Computed values

compound & system & method & remark & local magnetic moment on the Ru solute [μB] \\
\hline
Ru at the Σ13 (320)[001] symmetric tilt grain boundary in fcc Cu & substituting for Cu, 4.34 solute atoms per nm² & r²SCAN & the functionals differ on the solute's moment & 1.12 \\